According to r²SCAN+rVV10 with dielectric-dependent hybrid r²SCAN band edges, F-43m BeTe(110) deposited on I-42d CuAlSe2(110), coincidence cell 3 (remark: this method missed its lab check) has a band offset VBM(BeTe) − VBM(CuAlSe2) of 0.53 eV and a band offset CBM(BeTe) − CBM(CuAlSe2) of 0.70 eV.
According to r²SCAN+rVV10 with dielectric-dependent hybrid r²SCAN band edges, I-42d ZnGeAs2(100) deposited on I-42d ZnSiAs2(100), coincidence cell 3 (remark: not checked against measurements) has a band offset VBM(ZnGeAs2) − VBM(ZnSiAs2) of 0.27 eV and a band offset CBM(ZnGeAs2) − CBM(ZnSiAs2) of -0.53 eV.
According to r²SCAN+rVV10 with HSE06 band edges, F-43m SiC(110) on Cmc21 Si2N2O(110) has a band offset VBM(SiC) − VBM(Si2N2O) of 1.42 eV and a band offset CBM(SiC) − CBM(Si2N2O) of -3.01 eV.
At the r²SCAN+rVV10 with HSE06 band edges level, Pbca HfO2(010) deposited on P21/m HfSe3(001) shows a band offset VBM(HfO2) − VBM(HfSe3) of -2.35 eV and a band offset CBM(HfO2) − CBM(HfSe3) of 2.83 eV.
At the r²SCAN+rVV10 with HSE06 band edges level, I4/mmm Sm2O2Te(101) on P21/c Ba3As14(010) (remark: 4f levels left out) shows a band offset VBM(Sm2O2Te) − VBM(Ba3As14) of 0.62 eV and a band offset CBM(Sm2O2Te) − CBM(Ba3As14) of 0.88 eV.
According to r²SCAN+rVV10 with HSE06 band edges, P63/mmc InGaO3(0001) deposited on Pnma LaInO3(110) has a band offset VBM(InGaO3) − VBM(LaInO3) of -1.23 eV and a band offset CBM(InGaO3) − CBM(LaInO3) of -2.28 eV.
At the r²SCAN+rVV10 with HSE06 band edges level, I-42d AgInTe2(001) on F-43m SiGe(110) shows a band offset VBM(AgInTe2) − VBM(SiGe) of -0.14 eV and a band offset CBM(AgInTe2) − CBM(SiGe) of -0.36 eV.
According to r²SCAN+rVV10 with HSE06 band edges, P-4m2 AlInAs2(100) [zincblende (110)] deposited on P42/mnm TiO2(110) has a band offset VBM(AlInAs2) − VBM(TiO2) of 2.20 eV and a band offset CBM(AlInAs2) − CBM(TiO2) of 0.23 eV.
At the r²SCAN+rVV10 with HSE06 band edges level, P63/mmc AgCoO2(0001) on I-42m Cu2CdSnS4(103) shows a band offset VBM(AgCoO2) − VBM(Cu2CdSnS4) of -0.69 eV and a band offset CBM(AgCoO2) − CBM(Cu2CdSnS4) of 1.04 eV.
According to r²SCAN+rVV10 with HSE06 band edges, P42/mnm MgF2(100) on Fm-3m PbSe(100) has a band offset VBM(MgF2) − VBM(PbSe) of -6.95 eV.
According to r²SCAN+rVV10 with HSE06 band edges, P-3m1 Tm2O2S(0001) deposited on Fddd InOF(011) (remark: 4f levels left out) has a band offset VBM(Tm2O2S) − VBM(InOF) of 1.42 eV and a band offset CBM(Tm2O2S) − CBM(InOF) of 2.41 eV.
According to r²SCAN+rVV10 with HSE06 band edges, P63/mmc InSe(0001) deposited on Ia-3 Dy2O3(110) (remark: 4f levels left out) has a band offset VBM(InSe) − VBM(Dy2O3) of 0.67 eV and a band offset CBM(InSe) − CBM(Dy2O3) of -3.70 eV.
According to r²SCAN+rVV10 with HSE06 band edges, I4/mmm Tb2O2Te(103) on F-43m BeTe(110) (remark: 4f levels left out) has a band offset VBM(Tb2O2Te) − VBM(BeTe) of -0.28 eV and a band offset CBM(Tb2O2Te) − CBM(BeTe) of -0.90 eV.
According to r²SCAN+rVV10 with dielectric-dependent hybrid r²SCAN band edges, P-4m2 HgCdTe2(100) [zincblende (110)] on F-43m CdTe(110), fit 2 (remark: not checked against measurements) has a band offset VBM(HgCdTe2) − VBM(CdTe) of 0.33 eV and a band offset CBM(HgCdTe2) − CBM(CdTe) of -0.79 eV.
At the r²SCAN+rVV10 with HSE06 band edges level, Fm-3m SnF3(111) on Pn-3m Cu2O(111) shows a band offset VBM(SnF3) − VBM(Cu2O) of -2.35 eV and a band offset CBM(SnF3) − CBM(Cu2O) of -0.34 eV.
At the r²SCAN+rVV10 with HSE06 band edges level, Cmcm SnSe(010) deposited on R-3m LiRhO2(10-14) shows a band offset VBM(SnSe) − VBM(LiRhO2) of 0.98 eV and a band offset CBM(SnSe) − CBM(LiRhO2) of -1.91 eV.
According to r²SCAN+rVV10 with HSE06 band edges, I4/mmm KAgO(110) on P-3m1 Ge2As2Te5(0001) has a band offset VBM(KAgO) − VBM(Ge2As2Te5) of -0.39 eV and a band offset CBM(KAgO) − CBM(Ge2As2Te5) of 2.11 eV.
According to r²SCAN+rVV10, F-43m GaSb(110) deposited on P-4m2 InGaSb2(112) [zincblende (110)], coincidence cell 2 (remark: not checked against measurements) has a band offset VBM(GaSb) − VBM(InGaSb2) of -0.07 eV and a band offset CBM(GaSb) − CBM(InGaSb2) of 0.37 eV.
According to r²SCAN+rVV10 with HSE06 band edges, Pnma Sr2Sn(100) deposited on Fm-3m Cs2SnCl6(100) has a band offset VBM(Sr2Sn) − VBM(Cs2SnCl6) of 2.91 eV and a band offset CBM(Sr2Sn) − CBM(Cs2SnCl6) of -0.49 eV.
At the r²SCAN+rVV10 with HSE06 band edges level, Cmcm BaCu4S3(010) deposited on P63/mmc InSe(0001) shows a band offset VBM(BaCu4S3) − VBM(InSe) of 1.06 eV and a band offset CBM(BaCu4S3) − CBM(InSe) of 0.80 eV.
According to r²SCAN+rVV10, F-43m AlP(110) deposited on I-42d CuGaSe2(110), coincidence cell 2 (remark: this method missed its lab check) has a band offset VBM(AlP) − VBM(CuGaSe2) of -0.96 eV and a band offset CBM(AlP) − CBM(CuGaSe2) of 0.35 eV.
At the r²SCAN+rVV10 with HSE06 band edges level, Fd-3m Ge(110) deposited on P-4m2 AlInP2(100) [zincblende (110)] (remark: not checked against measurements) shows a band offset VBM(Ge) − VBM(AlInP2) of 1.37 eV and a band offset CBM(Ge) − CBM(AlInP2) of -0.15 eV.
According to r²SCAN+rVV10 with HSE06 band edges, R-3m BaSiF6(10-10) deposited on P213 RuGe(100) has a band offset VBM(BaSiF6) − VBM(RuGe) of -5.91 eV and a band offset CBM(BaSiF6) − CBM(RuGe) of 3.85 eV.
At the r²SCAN+rVV10 with HSE06 band edges level, F-43m GaSb(110) on I-42d CuAlTe2(110), fit 4 (remark: this method missed its lab check) shows a band offset VBM(GaSb) − VBM(CuAlTe2) of 0.72 eV and a band offset CBM(GaSb) − CBM(CuAlTe2) of -0.77 eV.